{"compound": "orthorhombic Cs3Hg2Br7", "space_group": "Cmmm", "method": "r2SCAN+rVV10", "hole mass (along c) [m_e]": 0.39, "hole mass (along b) [m_e]": 1.9, "hole mass (along a) [m_e]": 7.0}
{"compound": "orthorhombic pentacalcium trialuminate", "space_group": "Cmc2_1", "method": "DFT-HSE06", "computed band gap [eV]": 5.99}
{"compound": "monoclinic FeAl2I8", "space_group": "C2/m", "method": "r2SCAN+U+rVV10", "volume [Å³/atom]": 38.5}
{"compound": "orthorhombic ordered PbZr0.2Ti0.8O3", "space_group": "Cmm2", "method": "r2SCAN with spin–orbit coupling", "valence spin splitting [meV]": 13, "valence spin splitting coefficient α [eV Å]": 0.40, "conduction spin splitting [meV]": 0.00, "conduction spin splitting coefficient α [eV Å]": 0.06}
{"compound": "Ca2Pd5Ga5", "space_group": "Pmmm", "method": "DFT-r2SCAN", "reflectance (450 nm) [%]": 46, "reflectance (550 nm) [%]": 56, "reflectance (633 nm) [%]": 66, "reflectance (650 nm) [%]": 67}
{"compound": "orthorhombic Ti2VMo3", "space_group": "Cmmm", "method": "DFT-r2SCAN", "unscreened plasma energy of free electrons [eV]": 6.09, "least unscreened plasma energy over polarisations [eV]": 5.63, "lowest plasmon [eV]": 10.98, "plasmonic quality −ε1/ε2 at 633 nm": 0.03, "sunlight absorbed by an opaque piece [%]": 32, "daylight through a 10 nm film [%]": 18}
{"compound": "monoclinic FeSiB", "space_group": "C2/m", "method": "DFT-r2SCAN", "largest spin moment within a sphere [μB]": 1.08}
{"compound": "rhombohedral Nb3W2Mo2", "space_group": "R-3m", "method": "DFT-r2SCAN", "volume [Å³/atom]": 16.6}